First-principles data

When ordered HgAg$_2$Cl$_{2.5}$Br$_{0.5}$ [P3m1, trigonal] is calculated with PBE, the formation energy is -0.40 eV per atom.
When delta′-NbN (initially NiAs-type) is calculated with PET-OMAD-S (machine-learned potential), the formation energy is -1.18 eV per atom. As measured, NbN (hexagonal) has a formation enthalpy of -56.8 kcal/mol.